DFT results

We ran transition-state theory on r²SCAN+rVV10 on one Kr atom in SiO2 glass (remark: not checked against measurements; a learned potential made the glass; uncertain by an order of magnitude or more) and found that its decadic logarithm of the gas permeability coefficient in mol/(m s Pa), low-concentration limit, 200 °C, median of 5 model cells is -31.9, its decadic logarithm of the gas permeability coefficient in mol/(m s Pa), low-concentration limit, 400 °C, median of 5 model cells is -26.6 and its decadic logarithm of the gas permeability coefficient in mol/(m s Pa), low-concentration limit, 900 °C, median of 5 model cells is -21.3.